When Fr2KCu2Cl6 (C2/m) is calculated with r2SCAN+rVV10, the spin polarisation of current is -100 %.

We ran r2SCAN+U on NaNi(CO3)2 (R-3) and found that its spin polarisation of current is 100 %.